Calculated properties

r²SCAN ΔSCF run on anatase TiO2 (I41/amd), vanadium (V, which isn't a vacancy) on Ti's site, charge +1, atom: O with 1 V at 1.79 Å and 2 Ti at 2.04 to 2.09 Å, 1.8 Å from the defect (remark: such values missed their lab check) finished: core-level O 1s binding-energy shift (relative to the perfect crystal) = 0.24 eV, initial-state part of the O 1s shift (relative to the perfect crystal) = 0.53 eV, final-state (screening) part of the O 1s shift (relative to the perfect crystal) = -0.29 eV
HSE06 on r²SCAN+rVV10 geometries run on isolated slab with 4 metal-atom layers built from bulk P21/c HfO2 in the (-111) orientation, clean surface (remark: this method missed its lab check; the k-mesh can miss a band edge) finished: ionisation energy (from the bulk band edge, mean of both faces) = 7.97 eV
HSE06 hybrid DFT run on zinc-blende AlAs (F-43m), Sb on As's site finished: only stable charge = 0.00 e
r²SCAN+rVV10//rev-vdW-DF2 run on reaction 1/2 IrSi(s) + Ir(EtCp)(cod)(g) → 1/2 Ir3Si(s) + 39/4 C(s) + 21/4 CH4(g), cod: 1,5-cyclooctadiene (remark: this method missed its lab check, putting depositions too far uphill) finished: electronic reaction energy = -6.04 eV, reaction free energy with each gas at 1 bar (200 °C) = -9.09 eV, reaction free energy with each gas at 1 bar (300 °C) = -9.65 eV, reaction free energy with each gas at 1 bar (400 °C) = -10.20 eV
HSE06 on r²SCAN geometries run on non-crystalline In–Ga–Zn oxide with [In]:[Ga]:[Zn] = 3:2:1, Ga atom (bonded to 4 O at 1.78 to 1.91 Å), pristine structure from quench run 2 (remark: such values missed their lab check; a learned potential made the glass) finished: quadrupole coupling C_Q of ⁷¹Ga = -26.0 MHz
transition-state theory on ωB97M-V//PBE0-D3(BJ) run on the gas-phase reaction BH3 + NH3 → BH2(NH2) + H2 (remark: not checked against measurements; the barrier from the reactants' complex may be much higher) finished: log10 of the rate per molecule in s⁻¹ under 100 Pa of the co-reactant (200 °C) = -0.3, log10 of the rate per molecule in s⁻¹ under 100 Pa of the co-reactant (300 °C) = 0.3, log10 of the rate per molecule in s⁻¹ under 100 Pa of the co-reactant (400 °C) = 0.8
r²SCAN+rVV10 run on P21/c ZrO2 co-doped with 6.25% Ga and 6.25% Sc on the cation sublattice, charge-compensated by vacancies on 3.12% of O sites, fully relaxed, single Zr28Ga2Sc2O62 SQS finished: mean Bader charge of Ga = 1.99 e, mean Bader charge of Zr = 2.68 e, mean Bader charge of Sc = 2.13 e, mean Bader charge of O = -1.34 e
harmonic transition-state theory on rev-vdW-DF2 run on reaction BC* → B* + C* on Si-terminated tetragonal MoSi2(112) (remark: this method missed its lab check on barriers; the surface itself rearranges; an adsorbed atom has sunk below the surface; the saddle has no imaginary mode on a rigid slab) finished: log10 of the backward rate constant in s⁻¹ (300 °C, per site at unit coverages) = 4.3